According to HSE03, Hf7ZrN8 in P-1 has a mean density of states in a window of roughly ±0.4 eV centred on EF of 0.284 states/eV per atom.
At the N12 level, a neutral O vacancy (VO) (4-fold site) in SrCO₃ in No. 44 (supercell size: 30 atoms, reference: pure elements) (remark: doubtful: it includes the strain energy of another functional's geometry) shows an E_form of 4.79 eV.
According to r2SCAN+SOC, TaMoSi in No. 189 has a mean density of states in a window of roughly ±0.2 eV centred on EF of 0.320 states/eV per atom.
According to DFT (LDA), BaV₂P₂ in No. 139 has a mean density of states in a window of roughly ±0.4 eV centred on EF of 0.715 states/eV per atom.
At the RS-DDH level, substitutional Sn on the Ti site (SnTi) in LiNbO3-type ZnTiO₃ (1 of 8 replaced) shows a theoretical widest DOS gap near the Fermi level EF of 4.809 eV and a theoretical HOMO-LUMO energy gap ΔEHL of 4.809 eV. In the lab, undoped ZnTiO3 (R-3) shows a band gap of 3.1 eV.
At the DFT-PBEsol level, Mn₁₂Ge₂SnSi in No. 202 shows a magnetic moment per atom of 0.62 μ_B/atom.
At the DFT-HSE06 level, the (1 0 0) surface plane of TiCoAl in No. 107 (film thickness 5.6 Å) shows a magnetic moment per atom of 0.68 μ_B/atom.
According to DFT-PBEsol, BaPtIrGe₂ in No. 119 has a mean density of states in a window of roughly ±0.4 eV centred on EF of 0.443 states/eV per atom.
According to vdW-DF-cx, the (1 0 0) surface plane of AuAl in No. 129 (film thickness 10.6 Å) (remark: doubtful: it includes the strain energy of another functional's geometry) has a specific surface energy of 1.44 J m-2.
According to N12, the (1 0 0) surface plane of Ti₈Si in No. 139 (film thickness 4.3 Å) (remark: doubtful: it includes the strain energy of another functional's geometry) has a specific surface energy of 2.23 J m-2.
According to DFT-PBEsol, Mn2IrCo2NiGa2 in P-4m2 has a mean density of states in a window of roughly ±0.4 eV centred on EF of 0.545 states/eV per atom, a DOS spin polarization near EF of 29.97 % and a maximum spin magnetic moment on a single atom of 3.008 μ_B.
According to DFT-r2SCAN, Hf₂NbSb in No. 123 has a formation energy per atom of -0.38 eV per atom.
At the vdW-DF2 level, Ti₂CrPt₂CuAl₂ in No. 115 shows a mean density of states in a window of roughly ±0.4 eV centred on EF of 0.512 states/eV per atom.
According to optPBE-vdW, S substituting for Se (site 1 of 3) in Sn5TeSe5 in P-1 (1 in 15) (remark: doubtful: the cells may differ in a second way, such as a distortion that only some of them made, so their differences needn't come from the stated change) has a mean density of states in a window of roughly ±0.4 eV centred on EF of 0.389 states/eV per atom.
According to DFT-r2SCAN, substitutional Mg on the In site (MgIn) (site 1 of 3) in In₅Al₂Sb₇ in No. 1 (1 of 10 replaced) has a lattice parameter a of 6.445 angstrom, a lattice parameter b of 7.898 angstrom, a c-axis lattice parameter of 10.12 angstrom, a ⟨d⟩ from the doped site to its 4 NNs of 2.799 angstrom and a ΔV/V (per-atom volumes) of -0.359 %.
According to SevenNet-0 (machine-learned potential), Hf3TiMn3Ir in Pmmm has a Hill shear modulus of 40.29 GPa, a VRH-averaged elastic modulus E of 112.5 GPa, a highest zone-center phonon frequency of the computed cell of 242.1 cm^-1, an energy relative to the composition-weighted average of Hf₄Mn₃Ir and Ti₄Mn₃Ir in their Pmmm forms of -10.33 meV atom⁻¹, a ν_VRH of 0.396 and a longitudinal acoustic velocity (polycrystalline average) of 4.315 km s⁻¹.
At the DFT-PBEsol level, the (1 0 0) surface plane of IrAsTe in No. 31 (film thickness 13.8 Å) shows a WF of 4.87 eV.
According to DFT-HSE06, BaMo6Te6 in P-6 has a theoretical HOMO-LUMO energy gap ΔEHL of 0.057 eV.
According to DFT-PBEsol, the (1 0 0) surface plane of Hf₃P in No. 82 (film thickness 10.6 Å) has a mean density of states in a window of roughly ±0.2 eV centred on EF of 0.856 states/eV per atom.
At the DFT-r2SCAN level, a neutral In vacancy (next to 3 As and 1 P) in In5Ga3P3As5 in Pmm2 (32-atom cell) shows an avg. 1NN radial relaxation around the defect (+ outward, − inward) of -0.257 angstrom and a largest displacement magnitude among host-lattice atoms of 0.303 angstrom.
At the DFT (LDA) level, Sn₂S₃Te in No. 12 (remark: doubtful: it includes the strain energy of another functional's geometry) shows a formation energy per atom of -0.38 eV per atom.
At the DFT-HSE06 level, substitutional Au on the Ge site (AuGe) in Hf₃Ge₂ in No. 127 (1 of 12 replaced) (remark: doubtful: it includes the strain energy of another functional's geometry) shows an energy of substitution of 1.35 eV.
According to DFT-r2SCAN, the (100) surface of Ta2VRu5 in Pbam (5.3 Å film) has an average nearest-neighbor distance of 2.445 angstrom, a z_max − z_min of the slab's atomic positions of 4.035 angstrom and a minimum nearest-neighbour distance of 2.378 angstrom.
According to MACE-MPA-0 (machine-learned potential), the (001) surface of Lu5Ir2 in C2/c (3.5 Å film) has a specific surface energy of 1.09 J m-2.
At the DFT-HSE06 level, a neutral N interstitial (Nᵢ) in HfZrTi₄N₆ in No. 156 (48-site supercell) shows a mean density of states in a window of roughly ±0.4 eV centred on EF of 0.296 states/eV per atom.
At the r2SCAN+rVV10 level, the (110) surface of Mn2FePdNi2 in P4mm (7.7 Å film) shows a WF of 4.56 eV.
At the BLYP level, the (10-11) surface plane of La₆Al₇ in No. 166 (film thickness 14.9 Å) shows a WF of 1.92 eV.
At the MEAM (force field) level, Nb₇Fe₆ mu phase shows a Hill shear modulus of 48.70 GPa, a VRH-averaged elastic modulus E of 134.2 GPa, a c11 of 241.4 GPa, a c12 of 150.1 GPa, a c13 of 153.3 GPa and a c33 of 252.4 GPa.
According to DFT-PBEsol, the (1 1 0) surface plane of CrMn₂Ni in No. 225 (film thickness 4.0 Å) (remark: doubtful) has an average nearest-neighbor distance of 2.430 angstrom, a z_max − z_min of the slab's atomic positions of 2.259 angstrom and a minimum nearest-neighbour distance of 2.425 angstrom.
At the vdW-DF2 level, BaRuIrGe₂ in No. 119 (remark: doubtful: it includes the strain energy of another functional's geometry) shows a formation energy per atom of -0.45 eV per atom.
According to DFT-r2SCAN, a neutral In interstitial (Inᵢ) in La₅InTe₄ in No. 87 (supercell size: 30 atoms, reference: pure elements) has an E_form of 2.62 eV.
According to DFT-PBEsol, SrAuCuSi2 in I-4m2 has a formation energy per atom of -0.48 eV per atom.